N12 run on stannite copper zinc germanium sulfide (I-42m), uniaxially strained by +3% along [001] finished: computed band gap = 0.84 eV; vs measured: unstrained Cu2ZnGeS4 (stannite, I-42m): band gap = 2.25 eV (300 K, direct)
r2SCAN+SOC run on GaAlHg2Ti2Hf2 (Pmm2) finished: N(E) within ~0.4 eV of E_F = 0.791 states/eV per atom
HSE06+BSE run on NbLaBa2O6 (C2/m), uniaxially strained by -3% along [010] (remark: doubtful) finished: lowest direct exciton binding energy = 0.645 eV, energy of the lowest optically active exciton = 4.314 eV, refractive index at 589 nm including excitonic effects = 2.237
DFT-r2SCAN run on AlFe3SiGe (P4/mmm) finished: unit-cell edge length a = 3.967 angstrom, c lattice constant = 8.392 angstrom, density = 7.425 g/cm³, average distance from each atom to its closest neighbor = 2.397 angstrom
EAM (force field) run on Al7Cu4Co (Cmm2) (remark: without LO-TO splitting) finished: highest-frequency Γ mode without LO–TO splitting = 317 cm^-1
DFT-PBEsol run on NiMnZr8 (C2/m), uniaxially strained by -0.75% along [010] finished: N(E) within ~0.2 eV of E_F = 1.208 states/eV per atom, strain-induced change in total energy = 0.445 meV per atom, applied uniaxial stress (σ > 0 for tension) = -1.011 GPa
WC run on CaMg (Pm-3m) (remark: doubtful) finished: mean Fermi velocity ⟨v_F⟩ = 5.336 10⁵ m/s
mBEEF run on V5Ge (Cmmm), (100)-plane biaxial strain: -0.75% finished: N(E) within ~0.2 eV of E_F = 0.851 states/eV per atom
DFT-r2SCAN run on Au5Nb (Cmmm), (001)-plane biaxial strain: +1% finished: volume = 17.7 A^3/atom
DFT-HSE06 run on NiCoZr (Cmcm) finished: ΔE_f = -0.09 eV/atom
DFT-PBEsol run on Ni2Cu2LiLa (P-3m1), (10-10)-plane biaxial strain: -1% finished: volume = 15.0 A^3/atom
DFT-r2SCAN run on Zn2NiIr2Ti3Si (Amm2) finished: N(E) within ~0.2 eV of E_F = 0.500 states/eV per atom
WC run on Zn5CdS6 (R3), uniaxially strained by +1.5% along [11-20] finished: CBM effective mass = 0.16 m_e
PBEsol+DMFT run on InAuPdZr (F-43m) finished: computed band gap = 0.00 eV
r2SCAN+D3(BJ) run on LuClAt2 (R3m) finished: volume = 35.1 A^3/atom
MACE-MPA-0 (machine-learned potential) run on FePt3Pd12 (P4/mmm) finished: lowest optical-branch frequency at the BZ center (negative for an imaginary mode) = 52.21 cm^-1
DFT-r2SCAN run on Ti4CrN5 (I4/mmm) finished: ΔE_f = -1.74 eV/atom
MACE-MPA-0 (machine-learned potential) run on PdRuMn6 (Pm-3) (remark: not the ground state; without LO-TO splitting) finished: highest-frequency Γ mode without LO–TO splitting = 235 cm^-1
r2SCAN+D3(BJ) run on ReMoTiS6 (Cm), uniaxially strained by +1.2% along [100] finished: first-shell Mo bond distance (max.) = 2.400 angstrom, mean lateral strain ε_lat = -0.292 %
LDA+U run on VInCsCl6 (P312), 90-degree spiral spin configuration finished: net magnetic moment μ = 0.00 μB per atom
optB88-vdW run on AlGaCa (P63/mmc), lattice fixed to that of CaGaSn finished: N(E) within ~0.4 eV of E_F = 0.500 states/eV per atom
DFT-r2SCAN run on Ta3NbMo4 (P4/mmm) finished: volume = 16.7 A^3/atom
MACE-MPA-0 (machine-learned potential) run on Fe4As3PSe4 (P-1), P-1 configuration, 50% heteroatomic pairs finished: S-wave velocity of the polycrystalline material = 3.728 km/s, Debye temperature from elastic constants = 492.0 K
HSE06+BSE run on KCO2H (Cmcm), (100)-plane biaxial strain: -1% finished: lowest direct exciton binding energy = 3.710 eV, energy of the lowest optically active exciton = 5.264 eV